crystal  symmetry  system  theory  volume [Å³/atom]
Hg4SSeTe2  Pmm2  -  DFT-PBE  26.0
Pb₂Bi₂Te₅  Cm, #8  -  DFT-PBEsol  34.8
Cu₂MnGaSe₄  I-4, #82  -0.5% uniaxial strain along [001]  DFT-PBEsol  21.3
La₂In  P6₃/mmc, #194  -  PET-OMAD-S (machine-learned potential)  30.8